Task: estimate the ωB97X-D3(BJ) result for gaseous Zr(N(CH3)2)3(CH3).
Answer: dipole moment 1.41 D